Computed values

copper (Cu) (Fm-3m, #225), interstitial B paired with Ag substituting for Cu, 108-atom host supercell; DFT-r2SCAN; Ag-B distance (in the most stable configuration found): 2.93 Å